{"compound": "α-Al2O3", "space_group": "R-3c", "system": "C on Al's site next to a vacancy of Al, charge +3, spin 5/2, about C1 symmetry, nucleus: O with 4 Al at 1.87 to 1.98 Å, 9.23 Å from the atom with the most spin", "method": "HSE06", "Fermi contact hyperfine coupling a_iso of ¹⁷O [MHz]": -5.62, "¹⁷O dipolar hyperfine coupling T (A∥ = a_iso + 2T) [MHz]": -4.98, "e²qQ/h for ¹⁷O [MHz]": 3.24, "η_EFG": 0.67, "∫(ρ↑ − ρ↓) dV over the atom's Voronoi cell [electrons]": 0.144, "s-orbital spin population in the atom's PAW sphere [electrons]": 0.005}
{"compound": "m-hafnium oxide", "system": "(Sn(Hf) + Y(Hf)) complex, charge 0, spin 1/2, about C1 symmetry, nucleus: O with 3 Hf at 2.05 to 2.13 Å, 2.74 Å from the atom with the most spin", "method": "HSE06", "Fermi contact hyperfine coupling a_iso of ¹⁷O [MHz]": -3.12, "¹⁷O dipolar hyperfine coupling T (A∥ = a_iso + 2T) [MHz]": -4.01, "∫(ρ↑ − ρ↓) dV over the atom's Voronoi cell [electrons]": 0.021, "s-orbital spin population in the atom's PAW sphere [electrons]": 0.001, "spin-up minus spin-down p occupation in the atom's PAW sphere [electrons]": 0.019}
{"compound": "monoclinic zirconia", "system": "(C(O) + N(O)) complex, charge +2, spin 1/2, on the O site with 3 Zr at a mean 2.09 Å and the O site with 3 Zr at a mean 2.09 Å, about C1 symmetry, nucleus: O with 3 Zr at 2.08 to 2.18 Å, 2.64 Å from the atom with the most spin", "method": "DD-PBE0 on HSE06 geometries", "Fermi contact hyperfine coupling a_iso of ¹⁷O [MHz]": -1.18, "¹⁷O dipolar hyperfine coupling T (A∥ = a_iso + 2T) [MHz]": -2.36, "e²qQ/h for ¹⁷O [MHz]": 0.74, "∫(ρ↑ − ρ↓) dV over the atom's Voronoi cell [electrons]": 0.018}